DFT results

Q: What does LDA give for Hf-doped brookite TiO₂ (3 Hf on Ti sites per 8 f.u.) (disorder modeled by one quasirandom supercell at zero stress) (remark: the same calculation in r2SCAN+rVV10 missed its lab check; these methods wrongly put other TiO2 phases below rutile; the brookite cell's phonons weren't tested)?
A: The energy relative to the rutile phase is -33.7 meV per formula unit.

Task: estimate the LDA result for anatase TiO2 with 1 Pb for Ti and 1 O vacancy in 8 formula units (lowest arrangement found, stress-free) (remark: the same calculation in r2SCAN+rVV10 missed its lab check; the rutile cell is partly reconstructed; the anatase cell is partly reconstructed; these methods wrongly put other TiO2 phases below rutile).
Answer: energy relative to the rutile phase 0.6 meV per formula unit

Task: estimate the PBEsol result for Te-doped brookite TiO₂ (1 Te on Ti sites per 16 f.u.) (at equilibrium lattice parameters) (remark: the same calculation in r2SCAN+rVV10 missed its lab check; these methods wrongly put other TiO2 phases below rutile; the brookite cell's phonons weren't tested).
Answer: energy relative to the rutile phase -34.5 meV per formula unit

Q: What does HSE06 on r²SCAN+rVV10 geometries give for In/Sb co-substituted anatase TiO₂ with 1 In and 1 Sb on the Ti sublattice per 8 f.u. (most favorable arrangement found, no external stress) (remark: the same calculation in r2SCAN+rVV10 missed its lab check; these methods wrongly put other TiO2 phases below rutile)?
A: The energy relative to the rutile phase is -15.9 meV per formula unit.

Q: What does PBEsol give for anatase TiO2 with 1 Pb for Ti and 1 O vacancy in 12 formula units (lowest arrangement found, stress-free) (remark: the same calculation in r2SCAN+rVV10 missed its lab check; the rutile cell is partly reconstructed; the rutile cell can't hold a distortion that may lower it; the anatase cell is partly reconstructed; these methods wrongly put other TiO2 phases below rutile)?
A: The energy relative to the rutile phase is -98.5 meV per formula unit.

Q: What does r²SCAN+rVV10 give for Al/Ta co-substituted anatase TiO₂ with 4 Al and 4 Ta on the Ti sublattice per 8 f.u. (most favorable arrangement found, no external stress) (remark: this method missed its lab check; these methods wrongly put other TiO2 phases below rutile)?
A: The energy relative to the rutile phase is 58.2 meV per formula unit.

Task: estimate the r²SCAN+rVV10 result for α-PbO2-type TiO2 with 4 Ce for Ti in 8 formula units (one quasi-random cell, stress-free) (remark: this method missed its lab check; the rutile cell is partly reconstructed; the α-PbO2-type cell is probably only metastable; the α-PbO2-type cell is partly reconstructed; these methods wrongly put other TiO2 phases below rutile; the α-PbO2-type cell's phonons weren't tested).
Answer: energy relative to the rutile phase -161.3 meV per formula unit

Task: estimate the PBEsol result for the 16-formula-unit brookite TiO₂ cell containing 2 B in place of Ti and 1 vacant O site (most favorable arrangement found, no external stress) (remark: the same calculation in r2SCAN+rVV10 missed its lab check; these methods wrongly put other TiO2 phases below rutile; the brookite cell's phonons weren't tested).
Answer: energy relative to the rutile phase -21.3 meV per formula unit

Q: What does r²SCAN+rVV10 give for α-PbO2-type TiO2 with 1 Mg for Ti and 1 O vacancy in 16 formula units (lowest arrangement found, stress-free) (remark: this method missed its lab check; these methods wrongly put other TiO2 phases below rutile; the α-PbO2-type cell's phonons weren't tested)?
A: The energy relative to the rutile phase is 3.0 meV per formula unit.

Task: estimate the LDA result for Hf-doped brookite TiO₂ (5 Hf on Ti sites per 8 f.u.) (disorder modeled by one quasirandom supercell at zero stress) (remark: the same calculation in r2SCAN+rVV10 missed its lab check; these methods wrongly put other TiO2 phases below rutile; the brookite cell's phonons weren't tested).
Answer: energy relative to the rutile phase -22.9 meV per formula unit

Task: estimate the LDA result for TiO₂:Ga (α-PbO₂ structure, 2 Ga_Ti and 1 V_O in the 8-f.u. cell) (most favorable arrangement found, no external stress) (remark: the same calculation in r2SCAN+rVV10 missed its lab check; these methods wrongly put other TiO2 phases below rutile; the α-PbO2-type cell's phonons weren't tested).
Answer: energy relative to the rutile phase -1.3 meV per formula unit

Task: estimate the LDA result for anatase TiO2 with 2 In for Ti and 2 interstitial Li in 8 formula units (lowest arrangement found, stress-free) (remark: the same calculation in r2SCAN+rVV10 missed its lab check; these methods wrongly put other TiO2 phases below rutile).
Answer: energy relative to the rutile phase 41.9 meV per formula unit

Task: estimate the PBEsol result for anatase TiO2 with 3 Sn for Ti in 8 formula units (one quasi-random cell, stress-free) (remark: the same calculation in r2SCAN+rVV10 missed its lab check; these methods wrongly put other TiO2 phases below rutile).
Answer: energy relative to the rutile phase 20.2 meV per formula unit

Task: estimate the r²SCAN+rVV10 result for Al-doped, O-deficient anatase TiO₂ (2 Al_Ti + 1 V_O in 16 f.u.) (disorder modeled by one quasirandom supercell at zero stress) (remark: this method missed its lab check; these methods wrongly put other TiO2 phases below rutile).
Answer: energy relative to the rutile phase 38.3 meV per formula unit

Q: What does r²SCAN+rVV10 give for anatase TiO₂ co-doped with 1 Mg on Ti and 2 F on O sites per 16 formula units (most favorable arrangement found, no external stress) (remark: this method missed its lab check; these methods wrongly put other TiO2 phases below rutile)?
A: The energy relative to the rutile phase is 21.2 meV per formula unit.

Q: What does HSE06 on r²SCAN+rVV10 geometries give for α-PbO2-type TiO2 with 4 Hf for Ti in 8 formula units (one quasi-random cell, stress-free) (remark: the same calculation in r2SCAN+rVV10 missed its lab check; these methods wrongly put other TiO2 phases below rutile; the α-PbO2-type cell's phonons weren't tested)?
A: The energy relative to the rutile phase is -41.2 meV per formula unit.

Task: estimate the HSE06 on r²SCAN+rVV10 geometries result for brookite TiO2 with 2 Pb for Ti and 2 O vacancies in 8 formula units (most favorable arrangement found, no external stress) (remark: the same calculation in r2SCAN+rVV10 missed its lab check; the rutile cell is probably only metastable; the rutile cell is partly reconstructed; the brookite cell is probably only metastable; the brookite cell is partly reconstructed; these methods wrongly put other TiO2 phases below rutile; the brookite cell's phonons weren't tested).
Answer: energy relative to the rutile phase -161.7 meV per formula unit

Q: What does LDA give for Mg-doped anatase TiO₂ (1 Mg substituting for Ti and 1 interstitial Mg per 16 formula units) (most favorable arrangement found, no external stress) (remark: the same calculation in r2SCAN+rVV10 missed its lab check; the rutile cell can't hold a distortion that may lower it; these methods wrongly put other TiO2 phases below rutile)?
A: The energy relative to the rutile phase is -23.6 meV per formula unit.

Q: What does HSE06 on r²SCAN+rVV10 geometries give for anatase TiO₂ co-doped with 1 Sc on Ti and 1 F on O sites per 8 formula units (most favorable arrangement found, no external stress) (remark: the same calculation in r2SCAN+rVV10 missed its lab check; these methods wrongly put other TiO2 phases below rutile)?
A: The energy relative to the rutile phase is -68.3 meV per formula unit.

Q: What does LDA give for Ga-doped, O-deficient anatase TiO₂ (2 Ga_Ti + 1 V_O in 24 f.u.) (most favorable arrangement found, no external stress) (remark: the same calculation in r2SCAN+rVV10 missed its lab check; these methods wrongly put other TiO2 phases below rutile)?
A: The energy relative to the rutile phase is -20.2 meV per formula unit.

Task: estimate the HSE06 on r²SCAN+rVV10 geometries result for TiO₂:Dy (α-PbO₂ structure, 2 Dy_Ti and 1 V_O in the 12-f.u. cell) (most favorable arrangement found, no external stress) (remark: the same calculation in r2SCAN+rVV10 missed its lab check; the rutile cell is partly reconstructed; the rutile cell can't hold a distortion that may lower it; the α-PbO2-type cell is partly reconstructed; these methods wrongly put other TiO2 phases below rutile; the α-PbO2-type cell's phonons weren't tested).
Answer: energy relative to the rutile phase -62.8 meV per formula unit

Task: estimate the HSE06 on r²SCAN+rVV10 geometries result for α-PbO2-type TiO2 with 1 Sn for Ti in 8 formula units (stress-free) (remark: the same calculation in r2SCAN+rVV10 missed its lab check; these methods wrongly put other TiO2 phases below rutile; the α-PbO2-type cell's phonons weren't tested).
Answer: energy relative to the rutile phase -12.3 meV per formula unit

Q: What does LDA give for the 8-formula-unit brookite TiO₂ cell containing 2 Al in place of Ti and 1 vacant O site (most favorable arrangement found, no external stress) (remark: the same calculation in r2SCAN+rVV10 missed its lab check; a lower form of the rutile cell exists; a lower form of the brookite cell exists; these methods wrongly put other TiO2 phases below rutile; the brookite cell's phonons weren't tested)?
A: The energy relative to the rutile phase is -28.2 meV per formula unit.

Q: What does PBEsol give for Zr-doped brookite TiO₂ (6 Zr on Ti sites per 8 f.u.) (disorder modeled by one quasirandom supercell at zero stress) (remark: the same calculation in r2SCAN+rVV10 missed its lab check; the brookite cell is probably only metastable; these methods wrongly put other TiO2 phases below rutile; the brookite cell's phonons weren't tested)?
A: The energy relative to the rutile phase is -34.2 meV per formula unit.